Within DD-RSH-CAM, P(O) in zircon-type ZrSiO4 is found to have a nearest-neighbour distance dNN of P (neighbour: O), charge +1 of 1.71 Å, a displacement of P from the lattice site in charge state +1 of 0.68 Å, a nearest-neighbour distance dNN of P (neighbour: Si), charge 0 of 2.07 Å, a displacement of P from the lattice site in charge state 0 of 0.13 Å, a nearest-neighbour distance dNN of P (neighbour: Si), charge -1 of 2.01 Å and a displacement of P from the lattice site in charge state -1 of 0.36 Å.